First-principles data

La3CuZn2 (Cmmm, No. 65) by r²SCAN → optical dielectric constant (real part, 633 nm) -3.3, absorptive part ε_2 of the complex permittivity for 633 nm light 20
Rh2Cm2O7 (Fd-3m, No. 227) by r²SCAN → optical dielectric constant (real part, 633 nm) 5.3, absorptive part ε_2 of the complex permittivity for 633 nm light 0.87
Ca2La3Ni2 (C2/m, No. 12) by r²SCAN → optical dielectric constant (real part, 633 nm) -5.6, absorptive part ε_2 of the complex permittivity for 633 nm light 15
Rh3PdPt4 (I4/mmm, No. 139) by r²SCAN → optical dielectric constant (real part, 633 nm) -25, absorptive part ε_2 of the complex permittivity for 633 nm light 26
La2In (Cmcm, No. 63) by r²SCAN → optical dielectric constant (real part, 633 nm) -8.2, absorptive part ε_2 of the complex permittivity for 633 nm light 26
CaRh6Ge4 (P-6m2, No. 187) by r²SCAN → optical dielectric constant (real part, 633 nm) 0.60, absorptive part ε_2 of the complex permittivity for 633 nm light 22
Sc4Ru5Al (P4/mmm, No. 123) by r²SCAN → optical dielectric constant (real part, 633 nm) 1.1, absorptive part ε_2 of the complex permittivity for 633 nm light 7.8
Y4AlSe3 (Cmmm, No. 65) by r2SCAN+rVV10 → optical dielectric constant (real part, 633 nm) -0.12, absorptive part ε_2 of the complex permittivity for 633 nm light 9.4
Rh2PtB2 (Cc) by r²SCAN → optical dielectric constant (real part, 633 nm) 0.18, absorptive part ε_2 of the complex permittivity for 633 nm light 15
Ca3Ni6Cu2Al (R-3m, No. 166) by r²SCAN → optical dielectric constant (real part, 633 nm) -8.8, absorptive part ε_2 of the complex permittivity for 633 nm light 18
Sn6TeSe5 (C2/m, No. 12) by r2SCAN+rVV10 → optical dielectric constant (real part, 633 nm) 12, absorptive part ε_2 of the complex permittivity for 633 nm light 44
CrAl (P4/nmm, No. 129) by r²SCAN → optical dielectric constant (real part, 633 nm) 11, absorptive part ε_2 of the complex permittivity for 633 nm light 25
La2Ru3B5 (C2) by r²SCAN → optical dielectric constant (real part, 633 nm) 7.2, absorptive part ε_2 of the complex permittivity for 633 nm light 17
CuAu5 (P-62m, No. 189) by r²SCAN → optical dielectric constant (real part, 633 nm) -8.3, absorptive part ε_2 of the complex permittivity for 633 nm light 8.1
Ba2EuReO6 (I4/m) by r²SCAN → optical dielectric constant (real part, 633 nm) 3.3, absorptive part ε_2 of the complex permittivity for 633 nm light 0.03
Ca2YZn (P4mm, No. 99) by r²SCAN → optical dielectric constant (real part, 633 nm) -10, absorptive part ε_2 of the complex permittivity for 633 nm light 11